Simulation summary

An H on metal at an O vacancy holding two H (charge 0) in a-InGaZnO4 (cooling rate 270 K/ps) was studied in HSE06 on r2SCAN geometries (remark: such values missed their lab check, which had only other elements; a learned potential made the glass; some sites include a lasting rearrangement of the glass), where its mean magnitude of the ²H quadrupolar coupling constant C_Q over 16 sites equals 0.071 MHz, its ²H quadrupole coupling e²qQ/h (C_Q), smallest magnitude among 16 sites equals 0.040 MHz, its upper end of the range of ²H C_Q magnitudes at 16 sites equals 0.105 MHz, its SD (1σ) of abs(C_Q) for ²H over 16 sites equals 0.015 MHz, its size of the quadrupole coupling C_Q of ²H (mean over the 4 sites where it's bonded to 1 Ga and 1 Zn) equals 0.075 MHz and its size of the quadrupole coupling C_Q of ²H (mean over the 3 sites where it's bonded to 1 In and 1 Ga) equals 0.079 MHz.